ferroelectric orthorhombic hafnium oxide, Ta-Sr pair (TaHf–SrHf), charge -2, spin 1/2, about C1 symmetry, nucleus: Hf with 7 O at 1.95 to 2.28 Å, 3.96 Å from the atom with the most spin | PBEsol on HSE06 geometries (remark: the electron may be partly the host's own) | N↑ − N↓ in the atom's Voronoi cell 0.007 electrons